DFT results

* NbSbO5 (C2/c): r2SCAN meta-GGA modulus of rigidity 101 GPa, modulus of elasticity 259 GPa
* BaB2F8 (C2/m): r2SCAN meta-GGA modulus of rigidity 15 GPa, modulus of elasticity 41 GPa
* YZrCo6B4 (Pmmm): r2SCAN meta-GGA modulus of rigidity 148 GPa, modulus of elasticity 365 GPa
* HgLi2GeSe2S2 (C2): r2SCAN meta-GGA modulus of rigidity 18 GPa, modulus of elasticity 46 GPa
* LiSb3O4Cl2 (Amm2): r2SCAN+rVV10 modulus of rigidity 29 GPa, modulus of elasticity 76 GPa
* Ti2MnMgO6 (R-3): r2SCAN+U modulus of rigidity 81 GPa, modulus of elasticity 211 GPa
* SrCo2F6 (P-31m): r2SCAN+U modulus of rigidity 26 GPa, modulus of elasticity 69 GPa
* rock-salt LuBi (Fm-3m): r2SCAN meta-GGA modulus of rigidity 40 GPa, modulus of elasticity 99 GPa
* TlO2H (Pmn21): r2SCAN meta-GGA modulus of rigidity 35 GPa, modulus of elasticity 95 GPa
* CuHf3O (Cmcm): r2SCAN meta-GGA modulus of rigidity 83 GPa, modulus of elasticity 214 GPa
* body-centered cubic Ta: r2SCAN meta-GGA modulus of rigidity 66.4 GPa, modulus of elasticity 180 GPa [experiment: shear modulus = 68.34 GPa (298 K, average of experimental values), Young's modulus = 186 GPa (wire)]
* SnInCuSe4 (I-4): r2SCAN+rVV10 modulus of rigidity 19 GPa, modulus of elasticity 49 GPa
* Pd6Li2B (P4/mmm): r2SCAN meta-GGA modulus of rigidity 38 GPa, modulus of elasticity 105 GPa
* GaAg3 (P-6m2): r2SCAN meta-GGA modulus of rigidity 31 GPa, modulus of elasticity 85 GPa
* SrTeS3 (Pna21): r2SCAN meta-GGA modulus of rigidity 13 GPa, modulus of elasticity 33 GPa
* NaCl-type BiSc: r2SCAN+rVV10 modulus of rigidity 37.6 GPa, modulus of elasticity 94.8 GPa
* K2NiF4-type ZrBa2S4: r2SCAN meta-GGA modulus of rigidity 31 GPa, modulus of elasticity 80 GPa
* ZnCu2O4 (I41/amd): r2SCAN+U modulus of rigidity 40 GPa, modulus of elasticity 106 GPa
* ordered MgSe0.2S0.8 (I4/mmm): r2SCAN+rVV10 modulus of rigidity 56 GPa, modulus of elasticity 136 GPa
* NiFeP (P-62m): r2SCAN meta-GGA modulus of rigidity 78 GPa, modulus of elasticity 202 GPa
* Mn6NbGe6 (P6/mmm): r2SCAN meta-GGA modulus of rigidity 105 GPa, modulus of elasticity 256 GPa
* Rh3FeCa6O12 (R32): r2SCAN+U modulus of rigidity 65 GPa, modulus of elasticity 168 GPa
* Mn2Mg (P63/mmc): r2SCAN meta-GGA modulus of rigidity 50 GPa, modulus of elasticity 114 GPa
* C6O3N6 (P21): r2SCAN+D4 modulus of rigidity 3 GPa, modulus of elasticity 9 GPa
* ZnCd2O3 (Imm2): r2SCAN meta-GGA modulus of rigidity 22 GPa, modulus of elasticity 62 GPa
* Na2BO2(OH) (Pnma): r2SCAN meta-GGA modulus of rigidity 15 GPa, modulus of elasticity 42 GPa
* SrTeO3 (P21/c): r2SCAN meta-GGA modulus of rigidity 28 GPa, modulus of elasticity 71 GPa
* Pt6FeMg (P4/mmm): r2SCAN meta-GGA modulus of rigidity 90 GPa, modulus of elasticity 238 GPa
* GaMnBaF7 (C2/c): r2SCAN+U modulus of rigidity 28 GPa, modulus of elasticity 74 GPa
* KIF4 (I4/mcm): r2SCAN meta-GGA modulus of rigidity 8 GPa, modulus of elasticity 21 GPa
* Ti5NbC5 (Cm): r2SCAN meta-GGA modulus of rigidity 170 GPa, modulus of elasticity 406 GPa
* Hg3BeTe4 (P-43m): r2SCAN+rVV10 modulus of rigidity 17.2 GPa, modulus of elasticity 46 GPa